DFT results

Within PBE, the (100) surface of Ag₂CuSn in Pmn2₁ (6.9-Å-thick slab) (remark: doubtful: it includes the strain energy of another functional's geometry) is found to have a surface energy σ of 0.6 J m⁻².
The (100) surface of AgIn₄Ni in I422 (6.7-Å-thick slab) was studied in PBEsol, where its surface energy σ equals 0.7 J m⁻².
A neutral germanium-on-silicon antisite defect in Co₃GeSi₂Ti₃ in P31m (27-atom supercell, referenced to the pure elements) was studied in vdW-DF-C09 (remark: doubtful: it includes the strain energy of another functional's geometry), where its formation enthalpy equals 0.6 eV.
Within PBE, the (110) surface of AlCoCu in F-43m (9.8-Å-thick slab) (remark: doubtful: the cells may differ in a second way, such as a distortion that only some of them made, so their differences needn't come from the stated change) is found to have a surface energy σ of 0.4 J m⁻².
Within PBE, the (100) surface of Sn3Ge2 in P4/mbm (12.0 Å film) is found to have a mean nearest-neighbour distance of 2.923 Å, an extent of the slab's atomic coordinates along the surface normal of 10.25 Å and a minimum atomic pair distance r_min of 2.795 Å.
ordered Al₀.₅Ga₀.₅P in P-4m2 was studied in PBE, where its volume per atom equals 21 Å^3/atom.
Within PBE, a neutral Pt vacancy in Pt2Sn3 in P63/mmc (30-atom cell, Sn-rich) (remark: doubtful: it includes the strain energy of another functional's geometry) is found to have a formation enthalpy of 0.2 eV.
ordered Sc₁.₅Al₀.₅YN₃ in C2 was studied in PBEsol, where its orientationally averaged effective hole mass (harmonic average) equals 0.681 m_0.
Within PBEsol, a neutral Fe-on-Pd antisite in L12 Pd3Fe in Pm-3m (32-atom cell) is found to have an electronic DOS in a window of about ±0.4 eV centered on the Fermi energy of 0.929 states/eV per atom, a spin polarization P close to the Fermi level of -46.37 %, a net magnetic moment of the simulation cell (spin only) of 36.48 Bohr magnetons and a largest local spin magnetic moment μ_spin of 3.302 Bohr magnetons.
Within HSE06@PBE, the (100) surface of ordered Mg₀.₈Zn₀.₂S in C2/m (15.9-Å-thick slab) is found to have an IP of 5.8 eV.
A sheet of rhombohedral Sb₂Se₃ (3-layer slab) was studied in r2SCAN+D3(BJ), where its electron affinity χ equals 4.9 eV. Measurements on Sb2Se3 (Pnma) find an electron affinity of 4.15 eV.
Within PBEsol, Ga₂Li₂S₈TaV in C2/m is found to have a theoretical density of 4.080 g/cm^3, a mean nearest-neighbour distance of 2.374 Å, a lattice parameter along the a axis of 12.55 Å, a b of 7.163 Å, a c lattice constant of 6.912 Å and an angle between the a and c axes of the conventional cell of 122.8 deg.